DFT results

NH$_{3}$* → NH$_{2}$* + H* on acac-precovered Mo(110) (1.7 acac/nm²), 1.75 nm² cell, acac: acetylacetonate by r²SCAN+rVV10//rev-vdW-DF2 (remark: the same calculation in rev-vdW-DF2 missed its lab check on clean surfaces' barriers; the search may have missed a lower arrangement of the layer; the clean surface's cell may differ in width) → transition-state energy relative to that on the clean surface, both referenced to the gas phase 0.08 eV
CH$_{3}$CH(CH$_{3}$)OH* → CH$_{3}$CH(CH$_{2}$)OH* + H* on Ru(0001) at a p-cymene precoverage of 0.6 nm⁻², 1.59 nm² cell, cymene: p-cymene by optB88-vdW//rev-vdW-DF2 (remark: the same calculation in rev-vdW-DF2 missed its lab check on clean surfaces' barriers; the clean surface's cell may differ in width) → transition-state energy relative to that on the clean surface, both referenced to the gas phase 0.12 eV